Computed values

CoFeB (Ima2), +1.6% biaxial strain in the (001) plane by GGA-PBEsol (remark: doubtful) → energy relative to the unstrained cell 6.075 meV/atom